First-principles data

Crystal & Symmetry & System & Functional & Remark & Result \\
\hline
Hg2BiBr & R-3m & at 2 GPa & LDA & - & density of states N(E) averaged over approximately EF ± 0.2 eV 0.427 states/eV per atom; ⟨vF⟩ 7.051 10⁵ m/s \\
WMo4 & R-3m, No. 166 & - & PBEsol & - & density of states N(E) averaged over approximately EF ± 0.2 eV 0.832 states/eV per atom \\
Ni3Sn4 & C2/m, No. 12 & - & PBE & - & density of states N(E) averaged over approximately EF ± 0.2 eV 0.438 states/eV per atom \\
Ti4H5 & P-42m, No. 111 & +3% biaxial strain in the (001) plane, other dimensions held & PBE & - & density of states N(E) averaged over approximately EF ± 0.2 eV 0.622 states/eV per atom; energy difference ΔE with respect to the unstrained lattice 12.98 meV atom⁻¹; ⟨σ∥⟩ (tension positive) 7.170 GPa \\
Mn2SeTe & P-6m2, No. 187 & -0.8% biaxial strain in the (0001) plane & rev-vdW-DF2 & doubtful & density of states N(E) averaged over approximately EF ± 0.2 eV 0.136 states/eV per atom \\
HfZr2TiN4 & C2/m, No. 12 & +2% uniaxial strain along [001] & vdW-DF-cx & - & density of states N(E) averaged over approximately EF ± 0.2 eV 0.372 states/eV per atom \\
Zr4Mo2CN & P-3m1, No. 164 & - & PBE & - & density of states N(E) averaged over approximately EF ± 0.2 eV 1.091 states/eV per atom \\
La2TiScO6 & P4/mmm & - & PBEsol & - & density of states N(E) averaged over approximately EF ± 0.2 eV 0.475 states/eV per atom \\
MnCoNi6 & Pmm2, No. 25 & - & r²SCAN & - & density of states N(E) averaged over approximately EF ± 0.2 eV 0.893 states/eV per atom; spin polarization ratio near the Fermi energy -68.87 %; maximum atom-resolved spin moment 3.536 μB \\
Pd3Ni3GeSi2 & P-6 & +1.5% biaxial strain in the (0001) plane & PBE+rVV10L & - & density of states N(E) averaged over approximately EF ± 0.2 eV 0.265 states/eV per atom \\
In4Se3 (tetraindium triselenide) & R-3m, No. 166 & - & SCAN & - & density of states N(E) averaged over approximately EF ± 0.2 eV 0.407 states/eV per atom \\
Zr2TaTiSi4 & Pm, No. 6 & - & PBEsol & - & density of states N(E) averaged over approximately EF ± 0.2 eV 0.429 states/eV per atom \\
IrPd2NiGe2 & P-4m2, No. 115 & +0.8% uniaxial strain along [001] & PBE & - & density of states N(E) averaged over approximately EF ± 0.2 eV 0.383 states/eV per atom; energy difference ΔE with respect to the unstrained lattice 0.470 meV atom⁻¹; axial stress under uniaxial loading (tensile positive) 1.429 GPa \\
CoPd2NiGe4 & Pm, No. 6 & +0.75% uniaxial strain along [001] & AM05 & - & density of states N(E) averaged over approximately EF ± 0.2 eV 0.311 states/eV per atom \\
HfNi4Sn & F-43m, No. 216 & -2% biaxial strain in the (001) plane & PBEsol & - & density of states N(E) averaged over approximately EF ± 0.2 eV 0.866 states/eV per atom; energy difference ΔE with respect to the unstrained lattice 8.962 meV atom⁻¹; ⟨σ∥⟩ (tension positive) -5.410 GPa \\
Cu3In & P-3m1, No. 164 & at 2 GPa & r²SCAN & - & density of states N(E) averaged over approximately EF ± 0.2 eV 0.281 states/eV per atom; ⟨vF⟩ 8.865 10⁵ m/s \\
IrCu2 & P-3m1, No. 164 & - & PBEsol & - & density of states N(E) averaged over approximately EF ± 0.2 eV 0.693 states/eV per atom \\
CoCu2Al2 & R3m, No. 160 & -1% biaxial strain in the (0001) plane & PBE & - & density of states N(E) averaged over approximately EF ± 0.2 eV 0.666 states/eV per atom; spin polarization ratio near the Fermi energy -39.82 %; maximum atom-resolved spin moment 1.020 μB; energy difference ΔE with respect to the unstrained lattice 2.034 meV atom⁻¹; ⟨σ∥⟩ (tension positive) -2.352 GPa \\
RuSi (ruthenium monosilicide) & P6_3/mmc, No. 194 & started as NiAs type & SCAN & - & density of states N(E) averaged over approximately EF ± 0.2 eV 0.456 states/eV per atom; total energy with respect to the P213 structure 271.4 meV atom⁻¹ \\
FeWSn2 & P2_1, No. 4 & +2.4% biaxial strain in the (010) plane, other dimensions held & PBEsol & - & density of states N(E) averaged over approximately EF ± 0.2 eV 0.801 states/eV per atom; spin polarization ratio near the Fermi energy -47.60 %; maximum atom-resolved spin moment 2.244 μB; energy difference ΔE with respect to the unstrained lattice 18.60 meV atom⁻¹; ⟨σ∥⟩ (tension positive) 6.332 GPa \\
Si3C & R3m, No. 160 & -4.5% uniaxial strain along [1-100] & PBE & - & density of states N(E) averaged over approximately EF ± 0.2 eV 0.223 states/eV per atom; ⟨vF⟩ 7.840 10⁵ m/s; energy difference ΔE with respect to the unstrained lattice 8.903 meV atom⁻¹; axial stress under uniaxial loading (tensile positive) -4.868 GPa \\
AlBP2 & P-3m1, No. 164 & - & PBEsol & - & density of states N(E) averaged over approximately EF ± 0.2 eV 0.314 states/eV per atom \\
beta-tungsten diphosphide & - & +1% biaxial strain in the (100) plane & PBE & - & density of states N(E) averaged over approximately EF ± 0.2 eV 0.183 states/eV per atom; energy difference ΔE with respect to the unstrained lattice 3.733 meV atom⁻¹; ⟨σ∥⟩ (tension positive) 3.964 GPa \\
Au4MnO4 & I-42m, No. 121 & -1.5% uniaxial strain along [001] & PBE & - & density of states N(E) averaged over approximately EF ± 0.2 eV 0.418 states/eV per atom; spin polarization ratio near the Fermi energy 56.76 %; maximum atom-resolved spin moment 0.605 μB; energy difference ΔE with respect to the unstrained lattice 0.765 meV atom⁻¹; axial stress under uniaxial loading (tensile positive) -0.808 GPa \\
rhombohedral antimony & - & +1.5% uniaxial strain along [0001] & r²SCAN & doubtful: the k-mesh, or the interpolation on it, may be too coarse & density of states N(E) averaged over approximately EF ± 0.2 eV 0.062 states/eV per atom \\
RuPt2NiSi4 & Pm & - & PBE & - & density of states N(E) averaged over approximately EF ± 0.2 eV 0.390 states/eV per atom; maximum atom-resolved spin moment 0.000 μB \\
HfTa3Si4 & Pm & - & r²SCAN & - & density of states N(E) averaged over approximately EF ± 0.2 eV 0.454 states/eV per atom \\
fluorite-type LuH2 & Fm-3m & +1.5% biaxial strain in the (110) plane, other dimensions held & r2SCAN+D3(BJ) & - & density of states N(E) averaged over approximately EF ± 0.2 eV 0.184 states/eV per atom; ⟨vF⟩ 7.612 10⁵ m/s; energy difference ΔE with respect to the unstrained lattice 3.004 meV atom⁻¹; ⟨σ∥⟩ (tension positive) 3.727 GPa \\
Ag3Au5 & I4/mmm, No. 139 & +2% biaxial strain in the (110) plane, other dimensions held & PBE & doubtful: the k-mesh, or the interpolation on it, may be too coarse & density of states N(E) averaged over approximately EF ± 0.2 eV 0.287 states/eV per atom \\
MoReS2Se2 & P-6m2, No. 187 & +1.2% biaxial strain in the (0001) plane & PBE+D3(BJ) & - & density of states N(E) averaged over approximately EF ± 0.2 eV 0.444 states/eV per atom; energy difference ΔE with respect to the unstrained lattice 2.680 meV atom⁻¹; ⟨σ∥⟩ (tension positive) 1.950 GPa \\
CrFeBAs & Pmn21 & on the lattice of CrFeBP & PBE & - & density of states N(E) averaged over approximately EF ± 0.2 eV 0.571 states/eV per atom; spin polarization ratio near the Fermi energy -15.63 %; maximum atom-resolved spin moment 1.152 μB \\
GaB3As2Sb2 & P3m1, No. 156 & at 12 GPa & LDA & - & density of states N(E) averaged over approximately EF ± 0.2 eV 0.069 states/eV per atom \\